Computed values

LaZnAsO (R-3m), (10-14) surface, ending in ZnO over LaAs, from the bulk band edges
functional: r²SCAN
CBM depth below vacuum: 2.64 eV

ScInTe3 (Cmc21), (010) surface, ending in Te over Te and In, from the bulk band edges
functional: HSE06
CBM depth below vacuum: 4.37 eV